Calculated properties

With DFT-PBEsol, we obtain for the (100) surface of Cu1 In1 Ni2 (space group I-4m2) (7.5 Å thick layer) a surface formation energy of 1.76 J/m2.
With PET-OMat-S (machine-learned potential), we obtain for the (11-20) surface of Cu2 In1 Ir1 Sc4 (space group R-3m) (4.6 Å thick layer) a surface formation energy of 1.07 J/m2.
With SevenNet-0 (machine-learned potential), we obtain for the (100) surface of Ga2 Y1 Zn2 (space group I4/mmm) (10.1 Å thick layer) (remark: doubtful: the cells may differ in a second way, such as a distortion that only some of them made, so their differences needn't come from the stated change) a surface formation energy of 0.82 J/m2.
Calculations on the (010) surface of La1 Sb6 Y5 (space group C2/m) (6.5 Å thick layer) with r2SCAN+rVV10 (remark: doubtful: it includes the strain energy of another functional's geometry) yield a surface formation energy of 1.36 J/m2.